Simulation summary

crystal  symmetry  theory  remark  result  measured
zinc-blende magnesium selenide  #216  HSE06  -  computed minimum direct band gap 3.62 eV; computed Eg^SOC 3.49 eV  band gap 4.05 eV (zinc blende, 300 K)
lanthanum copper oxytelluride(1 0 2) surface  #129  r2SCAN  -  E_surf 0.5 J m⁻²  -
In7GaP8  F-43m  derived from AMSET without the carriers' screening of phonons (r2SCAN's bands fitted to HSE06's, with spin-orbit coupling), and from the phonons' Boltzmann equation (r2SCAN+rVV10)  -  figure of merit zT at 900 K and optimal electron doping, with κl scaled from its 300 K value 0.085  -
Sc₂N(101̄7) surface  #166  r2SCAN+rVV10  -  E_surf 1.7 J m⁻²  -
NdNiSi₃  #65  r2SCAN  4f moments left out  magnetic moment 0.0 μ_B/atom  -
Co2NiGe2  Pmma  revTPSS  -  cell volume per atom 12 A^3/atom  -
MgZn₂Te₃  #9  r2SCAN  -  K0 45 GPa  -
RuSb  #62  r2SCAN+rVV10  -  elastic shear modulus 61 GPa; Young modulus 162 GPa  -
wurtzite magnesium oxide(101̄0) surface  -  r2SCAN  -  E_surf 1.5 J m⁻²  MgO (Fm-3m): mean surface energy 1 J/m² (298 K, in vacuum)
zinc-blende ZnSe  F-43m  r2SCAN  -  BTE-calculated LTC along the a axis at 300 K using r2SCAN 19.69 W m-1 K-1; r2SCAN lattice thermal conductivity κL in the b direction at 300 K from the phonon Boltzmann equation 19.69 W m-1 K-1; c-axis phonon thermal conductivity κph at T = 300 K (Boltzmann transport equation, r²SCAN meta-GGA) 19.69 W m-1 K-1; r2SCAN BTE mean free path Λ50 at 50% thermal conductivity accumulation at 300 K 115.8 nm; isotropic average of the lattice thermal conductivity tensor at 300 K without isotopic disorder (phonon Boltzmann equation, r2SCAN meta-GGA) 20.91 W m-1 K-1; r2SCAN BTE 4ph share of heat-carrying phonon scattering at T = 300 K 16.0 %  thermal conductivity 18 W/(m K) (polycrystal, CVD), thermal conductivity 20 W/(m K)
Mn₇GeN₂  #123  r2SCAN+DMFT at 600 K with no U on the anions and a fixed double counting, paramagnetic, from the conductivity under 0.5 eV  -  ħω_p (DMFT, σ(ω) integrated from 0 to 0.5 eV) 3.48 eV  -
ScOsGe  #189  r2SCAN, from the optical spectrum  -  plasma frequency of the conduction electrons 2.64 eV  -